First-principles data

r²SCAN run on HfMn₄Ni₁₅ in P4/mmm, no. 123 finished: maximum ρλ over the transport axes = 25.9 ×10⁻¹⁶ Ω m², degree of transport spin polarisation = 29 %
r²SCAN run on Hf₂PtZn in Amm2, no. 38 finished: maximum ρλ over the transport axes = 16.8 ×10⁻¹⁶ Ω m²